Calculated properties

Task: estimate the HSE06 on r2SCAN+rVV10 geometries result for Sn-doped polar orthorhombic (Pca2_1) ZrO2 with Sn on 6.25% of the cation sites and uncompensated vacancies on 3.12% of the O sites (stress-free, one quasi-random Zr30Sn2O62 cell, uniform polarization reversal with the polar and spacer layers swapping roles) (remark: not checked against measurements).
Answer: switching barrier 51.4 meV per formula unit

Q: What does r2SCAN+rVV10 give for HfO2:Ce (Pca2₁, Ce on 3.12% of cation sites) (stress-free, one quasi-random Hf31CeO64 cell, uniform polarization reversal through the tetragonal structure) (remark: not checked against measurements)?
A: The switching barrier is 78.2 meV per formula unit, the energy of the reversed state relative to the start, with the dopants left in place is -0.1 meV per formula unit and the spontaneous polarization (half the charge switched along c) is 53.0 μC/cm².

Q: What does DFT-LDA give for polar orthorhombic (Pca21) Hf0.5Zr0.5O2 with Ge on 3.12% of the cation sites and uncompensated vacancies on 3.12% of the O sites (stress-free, one quasi-random Zr16Hf15GeO62 cell, uniform polarization reversal through the tetragonal structure) (remark: not checked against measurements)?
A: The switching barrier is 41.0 meV per formula unit, the energy of the reversed state relative to the start, with the dopants left in place is 25.7 meV per formula unit and the spontaneous polarization (half the charge switched along c) is 51.4 μC/cm².

Task: estimate the HSE06 on r2SCAN+rVV10 geometries result for wurtzite GaN with 33.3% Sc on the cation sublattice ((0001) film at +3% biaxial strain, one quasi-random Ga32Sc16N48 cell, lowest unconstrained path found for polarization reversal in 48 formula units) (remark: not checked against measurements).
Answer: switching barrier 61.5 meV per formula unit

Q: What does DFT (PBEsol) give for wurtzite-type GaN with zinc substituted on 4.17% and silicon on 4.17% of the cation sites (stress-free, one quasi-random Ga44Zn2Si2N48 cell, uniform polarization reversal through the layered hexagonal structure) (remark: not checked against measurements)?
A: The switching barrier is 460.6 meV per formula unit, the energy of the reversed state relative to the start, with the dopants left in place is 0.1 meV per formula unit and the spontaneous polarization (half the charge switched along c) is 134.6 μC/cm².

Q: What does r2SCAN+rVV10 give for wurtzite Al0.67Sc0.33N with 50% Ga on the cation sublattice (stress-free, one quasi-random Ga24Sc16Al8N48 cell, lowest unconstrained path found for polarization reversal in 48 formula units) (remark: not checked against measurements)?
A: The switching barrier is 79.4 meV per formula unit.

Task: estimate the DFT (r2SCAN) result for Pca2₁ HfO2 ((011) film at -1% biaxial strain, uniform polarization reversal through the tetragonal structure) (remark: not checked against measurements).
Answer: switching barrier 84.3 meV per formula unit and spontaneous polarization (half the charge switched along c) 54.5 μC/cm²

Q: What does DFT (PBEsol) give for ZrO2:Gd (Pca2₁, 6.25% cation-site substitution, 1.56% of O sites vacant for charge balance) ((001) film at -2% biaxial strain, one quasi-random Zr30Gd2O63 cell, uniform polarization reversal through the tetragonal structure) (remark: not checked against measurements)?
A: The switching barrier is 28.7 meV per formula unit, the energy of the reversed state relative to the start, with the dopants left in place is 18.6 meV per formula unit and the spontaneous polarization (half the charge switched along c) is 52.9 μC/cm².